Computed values

Formula, Space group, Case, Functional, "Near-Fermi-level density of states (DOS, window half-width ≈ 0.4 eV) [states/eV per atom]"
CoNiZnZr, F-43m, -, HSE, 0.576
AlV3, Pm-3n, "In_Al, substitution level 1/8", HSE12s, 0.948
CrB-type ScSi, Cmcm, "Ru substituting for Si, 1 in 14", GGA-PBEsol, 0.596
orthorhombic copper germanium selenide, Imm2, "Ga_Ge, substitution level 1/5", vdW-DF-cx, 0.250